DFT results

According to HSE06 hybrid DFT, Hf₂TiO₆ in P2₁/c, #14 has a calculated band gap E_g of 4.81 eV.